Within r²SCAN, NaAlF4 (space group Cmcm) is found to have a centre of the most intense infrared absorption band of 607 1/cm, an IR intensity of the most intense mode of 341 km/mol, a summed IR intensity ΣI_IR of 1690 km/mol and a frequency of the highest polar LO mode of 751 1/cm.
hexagonal LiBrO4·3H2O (space group P63mc, hexagonal) was studied in r2SCAN+rVV10 and r2SCAN, where its centre of the most intense infrared absorption band equals 3676 1/cm, its IR intensity of the most intense mode equals 3499 km/mol, its summed IR intensity ΣI_IR equals 8627 km/mol and its frequency of the highest polar LO mode equals 3714 1/cm.